Task: estimate the PBEsol result for Sn substituting for In in Sc5In2N7 [Immm] (1 in 4).
Answer: substitution energy E_sub 0.49 eV

Task: estimate the r2SCAN result for a Cl-on-S substitution (Cl_S) (site 5 of 8) in trigonal Mo1 S8 Ti2 W1 [P3m1] (1 out of 24) (remark: doubtful: it includes the strain energy of another functional's geometry).
Answer: substitution energy E_sub 1.20 eV

Q: What does PET-MAD-S 1.6 (machine-learned potential) give for an In-on-Ag substitution (In_Ag) (site 8 of 9) in tetragonal Ag13 Mg3 [P4mm] (1 out of 26)?
A: The substitution energy E_sub is -0.02 eV.

Q: What does PBEsol give for a Ta-on-Ti substitution (Ta_Ti) (site 1 of 2) in rhombohedral Cd1 Mg1 O6 Ti2 [R3] (1 out of 8)?
A: The substitution energy E_sub is 1.46 eV.

Task: estimate the SCAN result for Br substituting for S (next to 3 Re) in MoRe3S4Te4 [R3m] (1 in 8) (remark: doubtful: it includes the strain energy of another functional's geometry).
Answer: substitution energy E_sub 1.76 eV

Task: estimate the PBEsol result for a Cd-on-Hg substitution (Cd_Hg) (next to 3 Sb) in hexagonal Bi1 Hg2 K2 Sb1 [P-6m2] (1 out of 8).
Answer: substitution energy E_sub 0.04 eV

Task: estimate the PBEsol result for a Sn-on-Al substitution (Sn_Al) in trigonal Al2 Cu1 [P-3m1] (biaxially strained by +2% in the (0001) plane ({111} in cubic notation), substituted fraction 1/18) (remark: doubtful).
Answer: substitution energy E_sub 0.52 eV

Task: estimate the PBE result for In substituting for Si in C54 TiSi2 [Fddd] (under +2.4% of biaxial strain in the (001) plane, 1 in 24).
Answer: substitution energy E_sub 1.56 eV

Task: estimate the revPBE result for N substituting for O (site 2 of 3) in MgSiO3 [C2/m] (1 in 18) (remark: doubtful: it includes the strain energy of another functional's geometry).
Answer: substitution energy E_sub 5.21 eV

Q: What does PET-OMat-S (machine-learned potential) give for Hf substituting for Zr (site 1 of 3) in Zr5TiN6 [Pmmm] (1 in 10)?
A: The substitution energy E_sub is -0.10 eV.

Q: What does r2SCAN give for a Cd-on-Mg substitution (Cd_Mg) in S-phase MgCuAl2 (1 out of 12)?
A: The substitution energy E_sub is 0.70 eV.

Q: What does RPBE give for a Cd-on-Li substitution (Cd_Li) in trigonal H3 Li2 Rb1 [P-3m1] (1 out of 8) (remark: doubtful: it includes the strain energy of another functional's geometry)?
A: The substitution energy E_sub is 1.97 eV.

Q: What does r2SCAN+D3(BJ) give for a P-on-N substitution (P_N) (next to 3 Hf and 3 Nb) in rhombohedral Hf2 N5 Nb1 Zr2 [R3m] (1 out of 20)?
A: The substitution energy E_sub is 2.44 eV.

Q: What does r2SCAN+rVV10 give for a Na-on-K substitution (Na_K) in tetragonal Au4 K1 Sn2 [I4/mcm] (1 out of 4) (remark: doubtful: it includes the strain energy of another functional's geometry)?
A: The substitution energy E_sub is 0.36 eV.

Task: estimate the WC result for an Al-on-Si substitution (Al_Si) (next to 5 Si and 5 W) in orthorhombic Si8 Ta1 W3 [Fmmm] (1 out of 16) (remark: doubtful: it includes the strain energy of another functional's geometry).
Answer: substitution energy E_sub 0.32 eV

Task: estimate the r2SCAN result for a Ge-on-B substitution (Ge_B) in a sheet of B1 P1 (1 out of 16) (remark: doubtful: it includes the strain energy of another functional's geometry).
Answer: substitution energy E_sub 1.97 eV